DFT results

With rev-vdW-DF2, we obtain for Co3Pt2Al (P4/mmm) a magnetic moment of 0.71 μB per atom.
With DFT-LDA, we obtain for the ZnNiRh4 (010) surface (No. 12) (3.9-Å-thick slab) a magnetic moment of 0.25 μB per atom.
With r²SCAN, we obtain for the Co2Fe2Ge (0001) surface (No. 166) (8.2-Å-thick slab) a magnetic moment of 1.72 μB per atom.
With r²SCAN+rVV10, we obtain for Ru4VTa2Sc (No. 123) a magnetic moment of 0.22 μB per atom.
Calculations on Fe2HfSr3O9 (No. 164) with HSE yield a magnetic moment of 0.53 μB per atom.
With HSE, we obtain for the RuCaBa2O6 (110) surface (No. 225) (11.7-Å-thick slab) (remark: not the ground state) a magnetic moment of 0.20 μB per atom.
With HSE, we obtain for a slab model of the (001) surface of AuNi (about 14 Å thick, with palladium in place of the outermost gold) a magnetic moment of 0.50 μB per atom.
With PBEsol+SOC, we obtain for rock-salt PuAs a magnetic moment of 2.27 μB per atom. In the lab, it shows a saturation moment per atom of 0.175 μB.
With HSEsol, we obtain for the Co2LaAsN (100) surface (No. 63) (7.5-Å-thick slab) a magnetic moment of 0.80 μB per atom.
Calculations on the PdCo3Fe4 (100) surface (No. 139) (7.7-Å-thick slab) with HISS yield a magnetic moment of 2.38 μB per atom.
With r²SCAN, we obtain for the Ni2Co4Fe (11-20) surface (No. 160) (3.7-Å-thick slab) a magnetic moment of 1.81 μB per atom.
With HISS, we obtain for the Al4CoIr5 (110) surface (No. 123) (4.2-Å-thick slab) a magnetic moment of 0.22 μB per atom.
Calculations on the (11-20) surface of PtNiF2 (R-3m) (7.0 Å film) with GGA-PBEsol yield a magnetic moment of 0.68 μB per atom.
With r²SCAN, we obtain for CoSbO4 (C2/c) a magnetic moment of 0.33 μB per atom.
With r²SCAN, we obtain for the lacunar spinel V4GeSe8 (001) surface (10.0-Å-thick slab) (remark: doubtful: the result may owe much to the strain of another method's geometry) a magnetic moment of 0.45 μB per atom.
With BEEF-vdW, we obtain for the CoIrHfSc (110) surface (No. 216) (4.5-Å-thick slab) a magnetic moment of 0.03 μB per atom.